Computed values

| crystal | space group | method | formation energy [eV/atom] |
|---|---|---|---|
| Hf2ZrIr2In3 | Amm2, orthorhombic | r²SCAN | -0.7 |
| BiSnSe3 | P21/m, monoclinic | r2SCAN+rVV10 | -0.4 |
| GaTi5S8 | C2/m, monoclinic | r²SCAN | -1.4 |
| Mn3RuIr12 | P4/mmm, tetragonal | r²SCAN | -0.2 |
| K2Am2Ti3O10 | Fmm2, orthorhombic | r²SCAN | -3.1 |
| La4CuTe3 | P2/c, monoclinic | r2SCAN+rVV10 | -1.4 |
| Hg2VO3(AsO4) | Cm, monoclinic | r²SCAN | -1.4 |
| SnSbTe4 | C2/m, monoclinic | r2SCAN+rVV10 | -0.1 |
| RbCuPdF5 | Pnma, orthorhombic | r2SCAN+U | -2.0 |
| CaRu4P12 | Im-3, cubic | r²SCAN | -0.7 |
| CsPaWO6 | Imma | r²SCAN | -2.9 |
| MnCo5Ga6 | Immm, orthorhombic | r²SCAN | -0.2 |